Simulation summary

Task: estimate the a collision-limit estimate on CCSD(T)//PBE0-D3(BJ) with Lindemann falloff result for the gas-phase reaction Ru(acac)2(CO)2 → Ru(acac)(CO)2 + acac (acac: acetylacetonate) (remark: not checked against measurements).
Answer: log k upper limit (base 10, k in s⁻¹) at 300 °C and 100 Pa N2 -7.4

Q: What does ωB97M-V/SMD//B3LYP-D4 give for the second transition state (TS2) in the mechanism by which H3PO4 cleaves the Si–Ge bond of SiH2(GeH3)-GeH3 (a cluster representing SiGe) in water (3 further explicit waters, etchant at 1 mol/L, direct path with no adduct; at this point: H transfer)?
A: The charge of the central Si in Knizia's intrinsic atomic orbital scheme is 0.87 e and the leaving-germanium IAO charge is -0.17 e.

Q: What does r2SCAN give for TaN (P-6m2) (isostructural with WC, tensile axis [0001], superposed isotropic pressure held at 8 GPa, remaining stresses relaxed, stress and strain with respect to the hydrostatically compressed crystal) (remark: past the first instability in r2SCAN)?
A: The ε_trans (⊥ load, ⊥ [2-1-10]) at ε_axial = +17.5% is -2.0 %, the ε_trans (⊥ load, ⊥ [2-1-10]) at ε_axial = +20% is -2.1 %, the ε_trans (⊥ load, ⊥ [2-1-10]) at ε_axial = +22.5% is -2.2 %, the ε_trans (⊥ load, ⊥ [2-1-10]) at ε_axial = +25% is -2.2 %, the ε_trans (⊥ load, ⊥ [2-1-10]) at ε_axial = +27.5% is -2.3 % and the ε_trans (⊥ load, ⊥ [2-1-10]) at ε_axial = +30% is -2.3 %.

Task: estimate the r2SCAN result for Zn-Hf codoped zincblende GaN with 12.5% and 12.5% of the cations replaced, respectively (stress-free, Ga36Zn6Hf6N48 SQS supercell, one configuration) (remark: not checked against measurements).
Answer: lattice parameter a 4.567 angstrom

Q: What does RPBE on rescaled r²SCAN geometries give for a free-standing 0.69 nm thick (111) film of TiAl (P4/mmm) (slab of 3 atomic layers, T = 300 K, current in the [11-2] direction, Miller indices based on the 4-atom cell) (remark: not checked against measurements; functionals differ widely on its moments)?
A: The ballistic conductance per width G/W at -0.2 eV relative to the Fermi level is 4.79 G₀/nm, the ballistic conductance per width G/W at -0.1 eV relative to the Fermi level is 4.66 G₀/nm, the ballistic conductance per width G/W at +0.1 eV relative to the Fermi level is 5.02 G₀/nm and the ballistic conductance per width G/W at +0.2 eV relative to the Fermi level is 6.01 G₀/nm.

Task: estimate the PBEsol ΔSCF on r²SCAN+rVV10 geometries result for a surface Ru atom (bonded to 9 Ru, and to Cl of the adsorbate; 1.2 Å below the adsorbate-free surface's top heavy atom) beside intact adsorbed SiCl4 on (2×2)-O_hcp/Ru(0001) at θ_O = 0.25 (adsorbed at an areal density of 0.99/nm²) (remark: its lab check passed, but had no case like this; at best metastable, as a reacted form is lower).
Answer: Fermi-referenced Ru 3d5/2 XPS binding energy calibrated to a single measured peak 279.63 eV and Ru 3d5/2 binding energy shift relative to the substrate peak -0.36 eV

Q: What does RPBE on r²SCAN geometries give for Ti interstitial in a-Ru70Ta30 (initial guess: largest voids, structure relaxed, mean across sites) (remark: the same calculation in r2SCAN missed its lab check; a learned potential made the glass; some hops end in hardly any well; single hops understate the barrier to diffusion)?
A: The minimum single-hop barrier is 1.55 eV.

Task: estimate the harmonic transition-state theory on rev-vdW-DF2 result for the reaction MoBr4* + SiH3* → MoBr3* + SiH3Br* on Si-terminated Mo3Si(110) (remark: this method missed its lab check on barriers; only an estimate, as no saddle converged).
Answer: 200 °C forward rate constant per site at unit coverages, log10(k/s⁻¹) 3.2, 300 °C forward rate constant per site at unit coverages, log10(k/s⁻¹) 5.0, 400 °C forward rate constant per site at unit coverages, log10(k/s⁻¹) 6.2 and log10 of the reverse reaction rate per site in s⁻¹ at unit coverages and 300 °C 0.3

Q: What does r²SCAN+rVV10 give for the reaction N-H* + ZrCl4 → N-ZrCl3* + HCl (first ligand exchange) on α-cristobalite SiO2(101) with 4.9 NH2 per nm² (1.63 nm² cell) (remark: the surface is metastable, as it has a lower form)?
A: The saddle-point distance R(Zr···N) of the bond formed in the reaction is 2.22 angstrom, the saddle-point distance R(N···H) of the bond broken in the reaction is 1.44 angstrom, the saddle-point distance R(Zr···Cl) of the bond broken in the reaction is 4.00 angstrom and the lower bound on the magnitude of the unstable-mode frequency at the transition state is 363 cm⁻¹.

Q: What does PBEsol give for Mo2NiB2 (Immm) (r2SCAN structure, axes a < b < c)?
A: The Sharvin conductance per unit area through the (001) plane is 0.441 ×10¹⁵ S/m², the Sharvin conductance per unit area through the (100) plane is 0.420 ×10¹⁵ S/m², the Sharvin conductance per unit area through the (010) plane is 0.469 ×10¹⁵ S/m², the Sharvin conductance per unit area through the (110) plane is 0.452 ×10¹⁵ S/m², the Sharvin conductance per unit area through the (101) plane is 0.417 ×10¹⁵ S/m² and the Sharvin conductance per unit area through the (011) plane is 0.468 ×10¹⁵ S/m².

Q: What does r²SCAN+rVV10 give for the etch step (*N)2SiF2 + HF(g) → (*N)SiF3 + *NH (HF breaking the Si-N back bond, with a neighbouring group of the surface as the proton's relay; once the site has reacted with 1 HF) on amorphous Si3N4 slab bearing 4.3 NH2 and 4.3 NH per square nanometer of surface (at the Si atom initially bonded to two F (1.59, 1.60 Å) and two N (1.72, 1.73 Å), 1.73 Å bond cleaved, 1.16 nm² surface cell) (remark: one patch of a glass that a learned potential made; one site of one small amorphous model; the surface is metastable, as it has a lower form)?
A: The vacuum-referenced highest occupied eigenvalue of the slab prior to the step is -5.00 eV and the vacuum-referenced lowest unoccupied eigenvalue of the slab prior to the step is -1.09 eV.

Q: What does r²SCAN+rVV10 give for tetrakis(dimethylamido)hafnium adsorbed on a full inhibitor layer of aniline (bound by aniline + OH* → C6H6N* + H2O; 4.2 per nm²), less one molecule per cell, on amorphous HfO2 with 6.7×10¹⁴ OH/cm² (1.19 nm² supercell) (remark: not checked against measurements; one patch of a glass that a learned potential made)?
A: The molecular E_ads, negative for exothermic adsorption is -0.93 eV.